First-principles data

Calculations on MgZnWO₅ (space group C2/m, No. 12) with HSE06 yield a calculated direct gap Eg^dir of 4.87 eV and a calculated band gap including spin-orbit coupling of 4.84 eV.
With r2SCAN+U, we obtain for ludwigite-type Ni₂FeO₂(BO₃) a calculated direct gap Eg^dir of 1.93 eV.
Calculations on 2H-CuCoO₂ with HSE06 yield a calculated direct gap Eg^dir of 3.14 eV.
Calculations on ZnGaPS (space group Pca2₁, No. 29) with HSEsol yield a calculated direct gap Eg^dir of 3.04 eV, a calculated band gap including spin-orbit coupling of 2.91 eV, a volumetric mass density of 4.18 g/cm^3 and an E_hull (compound itself excluded from the hull) of 36 meV/atom.
Calculations on Cu2MgSiO4 (space group Pmn21) with HSE06 yield a calculated direct gap Eg^dir of 2.54 eV.
Calculations on BaTi₅O₁₁ (space group P2₁/c, No. 14) with HSE06 yield a calculated direct gap Eg^dir of 4.29 eV.
With HSEsol, we obtain for La₂Zn₂SbAsO₂ (space group P2/m, No. 10) a calculated direct gap Eg^dir of 1.25 eV, a calculated band gap including spin-orbit coupling of 1.02 eV, a volumetric mass density of 6.56 g/cm^3 and an E_hull (compound itself excluded from the hull) of 66 meV/atom.
With HSE06, we obtain for B3 MgS a calculated direct gap Eg^dir of 4.57 eV.